{"compound": "bare cubic TaN(100), distorted", "system": "Cl atom (in Cl4MoO; bonded to Mo, and to Ta of the surface; one of 3 alike) of reacted MoOCl4 (split into Cl4Mo (on N and Ta) and O (on Ta)), coverage 0.65 per nm²", "method": "r2SCAN ΔSCF on r2SCAN+rVV10 geometries", "remark": "not checked against measurements; the thin slab distorts; the surface is metastable, as it has a lower form; the slab is probably too thin, so it may be 0.4 eV off; other products may be lower", "ΔBE(Cl 2p3/2) vs. Cl bonded to Mo in MoOCl4(g) (adsorbate-free surface work function Φ added) [eV]": -3.35, "Cl 2p3/2 BE shift, initial-state part (adsorbate-free surface WF added, reference: Cl bonded to Mo in gas-phase MoOCl4) [eV]": -1.33, "electronic relaxation part of the work-function-corrected chlorine 2p3/2 XPS shift vs. Cl attached to Mo in MoOCl4 vapour (Φ of the adsorbate-free surface added) [eV]": -2.02}
{"compound": "H-passivated Ge(110) slab, one H per top Ge atom, with 4.4 HF per square nanometre adsorbed on it", "system": "1.36 nm² surface cell", "method": "r2SCAN+rVV10", "remark": "a rebuilt layer, which a real surface needn't reach", "mean Bader charge per added hydrogen atom bonded to 1 Ge [e]": -0.30, "average H–Ge distance for added H with 1 bonded Ge neighbours [Å]": 1.528}